At the r2SCAN+U level, the magnesium nickel iron oxide Mg30NiFeO32 in No. 123 shows a mean Mg Bader volume of 4.5 Å3, a mean Ni Bader volume of 8.8 Å3, a mean Fe Bader volume of 8.9 Å3 and a mean O Bader volume of 13.9 Å3.
According to DFT-r2SCAN, intermetallic KIrIn3 in No. 221 has a number of 5p electrons per indium atom in filled states of 1.9 and an occupied In 5p band center relative to the Fermi level of -3.22 eV.